## bare Mo(110) versus amorphous Ta2O5 with 4.7 OH per nm², initial uptake of MoO2Cl2 after the inhibitor bis(dimethylamino)dimethylsilane (100 Pa; a full layer wherever it stays), precursor at 10 Pa
transition-state theory on optB88-vdW//r2SCAN+rVV10 (no better than guessing on published processes) results
remark: r2SCAN+rVV10 missed its lab check on sticking probabilities; first steps on ideal surfaces, not a film's selectivity; one patch of a glass that a learned potential made; the slab has a lower form; this approach missed its lab check on selectivity; uptake on Mo(110) is rough
base-10 logarithm of the uptake rate on Mo(110) relative to Ta2O5 at 250 °C: 10.2

## a (110) superlattice of rutile TiO2 and SnO2, 1 and 1 cation planes in turn, stress-free, space group Pm, the ideal rutile cell's axes a ≤ b
LDA results
remark: the same calculation in r2SCAN+rVV10 missed its lab check; the cell is polar, so this may be a frozen ferroelectric's response; undoped rutile TiO2 comes out much too soft
soft-mode frequency (E ∥ a): 67 cm^-1
soft-mode frequency along the b axis: 67 cm^-1
polar soft-mode frequency ω_SM along c: 67 cm^-1
relative contribution of the soft mode to the lattice dielectric constant along a: 0.14
soft-mode fraction of the ionic dielectric constant along b: 0.14
soft-mode fraction of the ionic dielectric constant along c: 0.49